Computed values

- CaTc2Si2C in P4/mmm: GGA-PBE theoretical density 5.55 g/cm3, energy relative to competing phases 31 meV/atom, atomization energy per atom 5.80 eV per atom, total density of states (TDOS) at E_F 0.45 per eV per atom
- LaAgAl4Ge2 in R-3m: r²SCAN theoretical density 4.96 g/cm3, energy relative to competing phases -4 meV/atom, atomization energy per atom 3.97 eV per atom, total density of states (TDOS) at E_F 0.20 per eV per atom
- AuBrCl2 in C2221: rev-vdW-DF2 theoretical density 5.21 g/cm3
- Li3Cu6Cl5 in P4/mmm: optB86b-vdW theoretical density 4.26 g/cm3, energy relative to competing phases 68 meV/atom, total density of states (TDOS) at E_F 0.22 per eV per atom
- LiPdCu in Cmmm: r²SCAN theoretical density 7.68 g/cm3, energy relative to competing phases 27 meV/atom, atomization energy per atom 3.44 eV per atom, total density of states (TDOS) at E_F 0.23 per eV per atom
- Ta4NiGa in P4/mcc: r²SCAN theoretical density 14.60 g/cm3, energy relative to competing phases -8 meV/atom, atomization energy per atom 6.84 eV per atom, total density of states (TDOS) at E_F 0.50 per eV per atom
- YNiSi in P-6m2: r²SCAN theoretical density 5.35 g/cm3, atomization energy per atom 5.29 eV per atom, total density of states (TDOS) at E_F 0.87 per eV per atom
- Cu2BeAl in Fm-3m: r²SCAN theoretical density 5.99 g/cm3, energy relative to competing phases 51 meV/atom, atomization energy per atom 3.95 eV per atom, total density of states (TDOS) at E_F 0.18 per eV per atom
- Pd3IrTe4 in P-3m1: r²SCAN theoretical density 9.87 g/cm3, energy relative to competing phases 111 meV/atom, atomization energy per atom 3.83 eV per atom, total density of states (TDOS) at E_F 0.48 per eV per atom
- KCu4As2 in R-3m: r²SCAN theoretical density 5.91 g/cm3, energy relative to competing phases -19 meV/atom, atomization energy per atom 3.39 eV per atom, total density of states (TDOS) at E_F 0.27 per eV per atom
- AuBiSbAs5P8 in Pnma: DFT-LDA theoretical density 5.17 g/cm3
- beryllium difluoride in P1: r2SCAN+rVV10 theoretical density 1.70 g/cm3, energy relative to competing phases 29 meV/atom, atomization energy per atom 5.38 eV per atom [lab value: BeF2 (amorphous): density = 1.986 g/cm³ (298 K); BeF2 (phase not stated): cohesive energy = 1502 kJ/mol (atomization energy of the solid, per formula unit)]